Computed values

Compound & Case & Method & Remark & Result \\
\hline
a Si dangling bond (backed by three Si) near the interface of HfO2 on Si(001) & 0.7 Å into the Si from interface 2, the lower (001) face of Si against HfO2, total charge 0, reaction: Si• + HCl → Si-Cl + H & RPBE & one path at one site in one model; the released atom ends up bonded, not free; not checked against measurements & energy of the initial state with respect to the neutral dangling bond plus free HCl 1.07 eV; E_TS − E(DB⁰) − E(HCl, gas) 1.07 eV; reaction energy ΔE_r with non-interacting reactants and non-interacting products 1.03 eV \\
gas-phase dissociation ZrCpH3 → ZrCpH2 + H & - & B2GP-PLYP-D3(BJ)//ωB97X-D3(BJ) & not checked against measurements & bond cleavage energy at 0 K 3.04 eV \\